Computed values

PBEsol on HSE06 geometries gives an As-on-Si substitution neighboring a vanadium-on-Si substitution in 4H-silicon carbide (P63mc, hexagonal) (4H polytype, charge +1, spin 1/2, on the hexagonal site of Si and the quasi-cubic site of Si, about Cs symmetry, nucleus: Si with 4 C at 1.87 to 1.90 Å, 3.04 Å from the atom with the most spin) (remark: the isotropic part lacks core polarization) an isotropic ²⁹Si hyperfine coupling a of -51.1 MHz and an axial ²⁹Si hyperfine coupling b (A∥ = a + 2b) of -2.57 MHz. HSE06 predicts that Au on Si's site next to interstitial vanadium (V, which isn't a vacancy) in diamond cubic Si (Fd-3m) (charge 0, spin 1, about C3v symmetry, nucleus: Si with 4 Si at 2.35 to 2.36 Å, 8.22 Å from the atom with the most spin, mean of 3 alike) (remark: the isotropic part lacks core polarization) has an isotropic ²⁹Si hyperfine coupling a of 6.19 MHz and an axial ²⁹Si hyperfine coupling b (A∥ = a + 2b) of 1.31 MHz. r2SCAN on HSE06 geometries gives a Be-on-Si substitution in alpha-quartz silica (P3221, trigonal) (charge -1, spin 1/2, about C1 symmetry, nucleus: Si with 4 O at 1.61 Å, 4.25 Å from the atom with the most spin) (remark: the isotropic part lacks core polarization) an isotropic ²⁹Si hyperfine coupling a of -2.46 MHz and an axial ²⁹Si hyperfine coupling b (A∥ = a + 2b) of -0.40 MHz. HSE06 predicts that Ga on Si's site next to Ga on Si's site in zinc-blende SiGe (F-43m) (an ordered alloy, charge -1, spin 1/2, about C2v symmetry, nucleus: Si with 4 Ge at 2.40 Å, 6.05 Å from the atom with the most spin, mean of 2 alike) (remark: the cell is far too small for this state; the isotropic part lacks core polarization) has an isotropic ²⁹Si hyperfine coupling a of -4.16 MHz and an axial ²⁹Si hyperfine coupling b (A∥ = a + 2b) of -3.59 MHz. HSE06 predicts that an Ag-on-Si substitution in beta-silicon nitride (charge 0, spin 3/2, about Cs symmetry, nucleus: Si with 4 N at 1.72 to 1.73 Å, 1.73 Å from the atom with the most spin, the lower in axial coupling's size of 2 such) (remark: the isotropic part lacks core polarization) has an isotropic ²⁹Si hyperfine coupling a of 7.50 MHz and an axial ²⁹Si hyperfine coupling b (A∥ = a + 2b) of -0.43 MHz. HSE06 predicts that a vacancy of O next to a vacancy of O in ZrSiO4 (I41/amd) (charge +1, spin 1/2, about C2v symmetry, nucleus: Si with 4 O at 1.63 to 1.65 Å, 5.47 Å from the atom with the most spin, mean of 2 alike) (remark: the isotropic part lacks core polarization) has an isotropic ²⁹Si hyperfine coupling a of -11.3 MHz and an axial ²⁹Si hyperfine coupling b (A∥ = a + 2b) of -0.46 MHz. r2SCAN on HSE06 geometries predicts that F on O's site next to N on O's site in Si2N2O (Cmc21) (charge +1, spin 1/2, about Cs symmetry, nucleus: Si with 3 N at 1.68 Å and 1 F at 1.78 Å, 3.17 Å from the atom with the most spin, mean of 2 alike) (remark: the isotropic part lacks core polarization) has an isotropic ²⁹Si hyperfine coupling a of 2.15 MHz and an axial ²⁹Si hyperfine coupling b (A∥ = a + 2b) of -0.37 MHz.